r2SCAN gives the Ba-Au-Sn compound Ba<sub>3</sub>Au<sub>4</sub>Sn<sub>4</sub> (#71) an average Bader volume of Ba of 28.1 Å³, an average Bader volume of Au of 30.9 Å³ and an average Bader volume of Sn of 28.4 Å³.
r2SCAN predicts that ordered Ba<sub>0.5</sub>Sr<sub>0.5</sub> (#194) has a ρλ product along the least favorable axis of 612 ×10⁻¹⁶ Ω m².